First-principles data

crystal  space group  functional  remark  net magnetic moment μ [Bohr magnetons per atom]
Cu3RbS2  C2/m  r2SCAN  -  0.00
BaGeSi3O9  P-6c2  r2SCAN  -  0.00
holmium oxide telluride (Ho2O2Te)  I4/mmm  HSE06+D3  4f moments left out  0.00
AgVN2  I-42d  r2SCAN  -  0.00
Tm2AlC  P63/mmc  r2SCAN  4f moments left out; the magnetic order is undecided  0.05
Ni4Pa3Si4  Immm  r2SCAN  -  0.00
SnTm8Pb15Sb8O48  P1  r²SCANh  4f moments left out  0.00
protonated hexatitanate (Ti6O11(OH)2)  C2/m  r2SCAN  -  0.00
SnZnAg2Te4  I-4  r2SCAN  -  0.00
gallium germanium telluride (GaGeTe)  R-3m  HSE06+D3  -  0.00
SrCa3Ni4(SO4)8  C2  r²SCAN+U  -  0.00
NiCd7Ag16Si8O32  C2  r2SCAN  the magnetic order is undecided  0.03
Hf3CuGa3  C2/m  r2SCAN  -  0.00
Hf3ScN  Pmn21  PBEsol  -  0.00
L12 InLa3  -  r2SCAN  the magnetic order is undecided  0.23
BeNb4C2  Cmcm  r2SCAN  -  0.00
PtPdNiGe  Fmmm  r2SCAN  -  0.00
Al5CoGd  P4/mmm  r2SCAN  -  0.00
rock-salt tin monoarsenide  Fm-3m  r2SCAN  -  0.00
Ti7BiLa24O48  Cm  HSE06  the magnetic order is undecided  0.01
Ir2Ni  I4/mmm  r2SCAN  -  0.00
Al13Rh4  C2/m  r2SCAN  -  0.00
CuIr  P4/nmm  r2SCAN  -  0.00
SrCd2  Imma  r2SCAN  -  0.00
Cu3SbSe4  Pmn21  r²SCANh  -  0.00
Sn2La4I3  P-3m1  optB86b-vdW  -  0.00
Ti3O13P3  P21/m  r2SCAN  -  0.00
BN  Fmm2  HSE06+D3  -  0.00
Y36CrW5O72  P-1  r2SCAN  -  0.00
IrBa2O4  I4/mmm  r2SCAN  the magnetic order is undecided  0.12
Sc8Mg48Li7NaO64  I4/mmm  r2SCAN  -  0.00
Nb4N5  I4/m  r2SCAN  -  0.00